Calculated properties

We ran DFT-r2SCAN on tetragonal ScPd6As (space group No. 123) and found that its plasma frequency ω_p is 3.35 eV, its Fermi-surface rms average of v_F is 4.73 ×10⁵ m/s, its ρ·λ is 23.8 ×10⁻¹⁶ Ω m², its lowest Drude plasma frequency is 3.26 eV, its max. plasma freq. is 3.51 eV and its resistivity–mean free path product along the best axis is 22.6 ×10⁻¹⁶ Ω m².